[AM05] Ga2AlP2As [#25]: computed smallest direct gap = 1.500 eV
[revTPSS] In2GaAlN4 [#38], -1% [100] uniaxial strain: computed smallest direct gap = 0.486 eV